Calculated properties

| compound | symmetry | case | functional | remark | m_e* [mₑ] |
|---|---|---|---|---|---|
| MgV2Cl6 | C2/m, No. 12 | - | r2SCAN+D3(BJ) | not the ground state; doubtful | 1.95 |
| RbLiSnBr6 | P312, No. 149 | - | DFT-r2SCAN | - | 0.85 |
| CdZn2S2Te | P3m1, No. 156 | - | HISS | - | 0.19 |
| KNaCu2Te2 | P-3m1, No. 164 | - | DFT-PBEsol | - | 0.09 |
| Ga2SeS | R3m | sheet, 1 layer | DFT (LDA) | doubtful | 0.44 |
| Sn3As2S6 | P-3, No. 147 | - | DFT-PBEsol | doubtful | 0.35 |
| Te2As2S | R-3m, No. 166 | - | DFT (LDA) | - | 0.09 |
| LaAlGeO5 | C2/c, No. 15 | - | DFT-r2SCAN | - | 0.43 |